DFT results

We ran DFT-r2SCAN on a (0 0 1)-oriented HoTiSi surface (P4/nmm) and found that its work function is 2.81 eV.
When a (0001)-oriented Hf4CO surface (R-3m) is calculated with r2SCAN+rVV10, the surface energy is 1.26 J/m2.
We ran r2SCAN+U on Li4Fe2Si3O10 (C2/c) and found that its shear modulus is 45 GPa and its Young's modulus is 114 GPa.
When Y6IrO12 (R-3) is calculated with DFT-r2SCAN (remark: the magnetic order is undecided), the largest atomic moment is 1.24 μB, the magnetisation is 0.14 T and the lead of parallel spins over the best other order is -2 meV per magnetic atom.
We ran DFT-r2SCAN on ordered Mg0.4Cd0.6Se (I-4m2) and found that its net moment is 0.00 μB/atom.
We ran DFT-r2SCAN on a (0 1 1)-oriented Sr2P2S6 surface (P21/c) and found that its surface energy is 0.28 J/m2.
When Mg14ZnVO16 (P4/mmm) is calculated with r2SCAN+U, the largest atomic moment is 2.19 μB, the magnetisation is 0.00 T and the lead of parallel spins over the best other order is -41 meV per magnetic atom.
When nickel germanate (Ni2GeO4) (Fd-3m) (temperature: 300, grain: 50, mass of: Ge, mass: 300.0) is calculated with Boltzmann equation in r2SCAN+U, with Ge's mass set to 300 (remark: without scattering by spins), the mean lattice thermal conductivity at 300 K by the Boltzmann equation in r2SCAN+U, with one element's mass changed is 30.73 W/(m K), the lattice thermal conductivity in its best direction at 300 K by the Boltzmann equation in r2SCAN+U, with one element's mass changed is 30.73 W/(m K), the lattice thermal conductivity in its worst direction at 300 K by the Boltzmann equation in r2SCAN+U, with one element's mass changed is 30.73 W/(m K), the ratio of the best direction's lattice thermal conductivity to the worst's at 300 K by the Boltzmann equation in r2SCAN+U, with one element's mass changed is 1.00, the mean lattice thermal conductivity with one isotope of each element at 300 K by the Boltzmann equation in r2SCAN+U, with one element's mass changed is 33.84 W/(m K) and the lattice thermal conductivity along a at 300 K by the Boltzmann equation in r2SCAN+U, with one element's mass changed is 30.73 W/(m K).